Crystal  Symmetry  System  Functional  Remark  Result
polar orthorhombic HfO2  Pca21  W(Hf) center, charge +1, spin 1/2, about C1 symmetry, nucleus: O with 1 W at 1.93 Å and 2 Hf at 2.21 to 2.22 Å, 1.93 Å from the atom with the most spin  r2SCAN on HSE06 geometries  the electron may be partly the host's own; in a test radical the isotropic part was over 25% off the all-electron value  isotropic ¹⁷O hyperfine coupling a -5.31 MHz; axial ¹⁷O hyperfine coupling b (A∥ = a + 2b) -9.33 MHz
alpha-Al2O3  R-3c  Y on Al's site next to interstitial O, charge +1, spin 1/2, about C1 symmetry, nucleus: O with 3 Al at 1.82 to 1.95 Å and 1 Y at 2.08 Å, 2.38 Å from the atom with the most spin  PBEsol on HSE06 geometries  -  isotropic ¹⁷O hyperfine coupling a -4.33 MHz; axial ¹⁷O hyperfine coupling b (A∥ = a + 2b) -6.35 MHz; quadrupole coupling eQVzz/h of ¹⁷O 2.73 MHz; net spin on the atom (in its Voronoi cell) 0.035 electrons